Computed values

Rb$_2$AmCl$_6$ (I4/m) was studied in r²SCAN+rVV10 shifted to the HSE06 gap, where its RI at 589 nm (polarization ⊥ c) equals 1.85 and its index of refraction for c-polarized light (589 nm) equals 1.62.
Cu4AuGa2 (Immm) was studied in r²SCAN, where its C$_{11}$ equals 132 GPa, its C$_{12}$ equals 112 GPa, its C$_{13}$ equals 116 GPa, its C$_{22}$ equals 226 GPa, its C$_{23}$ equals 91.7 GPa and its C$_{33}$ equals 214 GPa.
Within r²SCAN, Sc4Pt2Ga5 (P2/m) is found to have a C$_{46}$ of 5.3 GPa.
Within r²SCAN, Mg$_2$NiCu (Fm$\bar{3}$m) is found to have a plasma frequency of 7.24 eV, a √⟨v_F²⟩ of 8.45 ×10⁵ m/s and a figure of merit ρ$_{0λ}$ of 8.05 ×10⁻¹⁶ Ω m².
Ca3Pt2Zn2As4 (P-3m1) was studied in r²SCAN, where its ⟨q$_{Bader}$⟩(Ca) equals 1.47 e, its ⟨q$_{Bader}$⟩(Pt) equals -1.00 e, its ⟨q$_{Bader}$⟩(Zn) equals 0.56 e and its ⟨q$_{Bader}$⟩(As) equals -0.88 e.
Sr$_3$Zn$_4$Ge$_4$ (Immm) was studied in r²SCAN, where its CIELAB lightness L* equals 80, its CIELAB a* equals -3, its b* value equals -1 and its CIELAB chroma C* equals 3.
Ba$_2$ZnTeO$_6$ (R$\bar{3}$m) was studied in r²SCAN, where its theoretical density equals 6.63 g/cm^3.
Within r²SCAN, Sr2Pd3AgZn4 (P-4m2) is found to have a plasma frequency of 4.77 eV, a √⟨v_F²⟩ of 6.93 ×10⁵ m/s, a figure of merit ρ$_{0λ}$ of 15.7 ×10⁻¹⁶ Ω m², an ω$_p$,min of 3.42 eV, a maximum plasma energy ħω_p of 5.32 eV and a ρ$_{0λ}$ along the best axis of 12.9 ×10⁻¹⁶ Ω m².
Within r²SCAN, K$_2$NaCaCl$_5$ (Cmc2$_1$) is found to have a r²SCAN energy gap without spin-orbit interaction of 5.73 eV.
C$_{24}$H$_{30}$Dy$_2$O$_{18}$P$_6$ (P$\bar{1}$) was studied in r²SCAN+rVV10, where its atomic volume equals 10.2 Å³/atom.
TiV2C2 (R-3m) was studied in r²SCAN (remark: metallic, and in good metals electrons carry most of the heat), where its electronic heat conductivity λ$_e$ at 300 K by the Wiedemann–Franz–Lorenz law equals 42 W/(m K), its K/G equals 1.71, its speed of sound (longitudinal) equals 8.80 km/s, its S-wave velocity V$_S$ equals 5.05 km/s, its mean acoustic wave velocity equals 5.61 km/s, its T$_{Debye}$ equals 761 K and its minimum lattice contribution to the thermal conductivity equals 2.2 W/(m K).
TlCuFeF$_6$ (C2) was studied in r²SCAN+U, where its effective density of states for holes at T = 300 K equals 1.7e+21 cm⁻³, its VB1–VB2 splitting in the spin channel of the VBM equals 0.62 eV and its separation of the valence-band edges of the two spin channels equals 0.50 eV.
Sc$_5$Pt$_2$Ga$_5$ (C2/m) was studied in r²SCAN, where its CIELAB lightness L* equals 77, its CIELAB a* equals 0.00, its b* value equals 0.00 and its CIELAB chroma C* equals 0.00.
Ti$_3$PdAl$_2$C (Fd$\bar{3}$m) was studied in r²SCAN (remark: metallic, and in good metals electrons carry most of the heat), where its K/G equals 1.83, its speed of sound (longitudinal) equals 7.34 km/s, its S-wave velocity V$_S$ equals 4.13 km/s, its mean acoustic wave velocity equals 4.59 km/s, its T$_{Debye}$ equals 567 K and its minimum lattice contribution to the thermal conductivity equals 1.5 W/(m K).
CuPdIrS4 (Imma) was studied in r²SCAN, where its C$_{abs}$/V of a small sphere in water (400–700 nm) equals 13 μm²/μm³ and its C$_{abs}$/V of a small sphere in water (700–1350 nm) equals 5.2 μm²/μm³.
Fe$_2$Ni$_5$Ga (Fmmm) was studied in r²SCAN, where its plasma frequency equals 5.36 eV, its √⟨v_F²⟩ equals 4.59 ×10⁵ m/s, its figure of merit ρ$_{0λ}$ equals 9.85 ×10⁻¹⁶ Ω m², its ω$_p$,min equals 4.87 eV, its maximum plasma energy ħω_p equals 5.74 eV and its ρ$_{0λ}$ along the best axis equals 8.24 ×10⁻¹⁶ Ω m².
VFeCoNi (Pmmm) was studied in r²SCAN, where its electric field gradient V$_{zz}$ at V equals 0.77 ×10²¹ V/m², its (V$_{xx}$ − V$_{yy}$)/V$_{zz}$ at the V site equals 0.43, its V quadrupolar coupling constant C$_Q$ (absolute value) equals 0.970 MHz, its frequency of the uppermost V NQR line equals 0.204 MHz, its electric field gradient V$_{zz}$ at Fe equals -0.70 ×10²¹ V/m² and its (V$_{xx}$ − V$_{yy}$)/V$_{zz}$ at the Fe site equals 0.92.
Within r²SCAN, YMnCoB$_2$ (I$\bar{4}$m2) is found to have a ⟨q$_{Bader}$⟩(Y) of 1.76 e, a ⟨q$_{Bader}$⟩(Mn) of 0.44 e, a ⟨q$_{Bader}$⟩(Co) of -0.24 e and a ⟨q$_{Bader}$⟩(B) of -0.98 e.
NH4HF2 (Pmna) was studied in r²SCAN+rVV10 shifted to the HSE06 gap, where its lowest photon energy with direct absorption coefficient α$_{dir}$ ≥ 1 μm⁻¹ equals 9.47 eV, its calculated offset of the absorption onset above the band gap equals 0.18 eV, its lowest photon energy with direct absorption coefficient α$_{dir}$ ≥ 10 μm⁻¹ equals 10.02 eV, its direct optical absorption coefficient α at λ = 589 nm equals 0.00 per μm and its photovoltaic efficiency limit of a 0.5 μm film from direct optical transitions equals 0.0 %.
Within r²SCAN+rVV10, PuI$_2$Br$_6$ (C2/c) is found to have a magnetic moment of 0.44 μ_B/atom.
Within r²SCAN, MgRhAu$_2$ (P4/mmm) is found to have a real part of the dielectric constant at a wavelength of 633 nm of -3.4 and an ε″(633 nm) of 20.
GaSiTe (R-3m) was studied in r²SCAN+rVV10, where its shear modulus G equals 24.8 GPa, its E-modulus equals 60.2 GPa, its lateral contraction ratio ν equals 0.22, its theoretical density equals 4.69 g/cm^3, its bulk modulus equals 30.8 GPa and its elastic anisotropy index Aᵁ equals 1.8.
Na$_2$AgP$_4$O$_{12}$ (C2/c) was studied in r²SCAN, where its atomic volume equals 13.7 Å³/atom.
MgHfCl$_6$ (P$\bar{3}$1c) was studied in r²SCAN+rVV10, where its atomic volume equals 25.1 Å³/atom.